Calculations on Ca2In2O5 (Pmm2) with PBEsol yield a volume of 15.4 Å³/atom. With LDA, we obtain for AgBGe (P6_3/mmc) a volume of 14.4 Å³/atom. With SevenNet-0 (machine-learned potential), we obtain for AlGa3P4 (R3m) ((0001) biaxial strain, ε = +1.2%) a volume of 21.2 Å³/atom. With PBEsol, we obtain for BaGe2Ni2 (I4/mmm) a volume of 19.6 Å³/atom. With PBEsol, we obtain for Co3Cu3V2 (C2/m) (ε_[001] = -4.5%, uniaxial) a volume of 10.9 Å³/atom. With revPBE, we obtain for Pb2SSe (C2/m) a volume of 29.6 Å³/atom. With PBE, we obtain for B2FeNi (Amm2) ((001) biaxial strain, ε = +2.4%) a volume of 8.3 Å³/atom. Calculations on Al2SSe (P-6m2) ((0001) biaxial strain, ε = +2.25%) with revPBE+D3(BJ) yield a volume of 22.6 Å³/atom.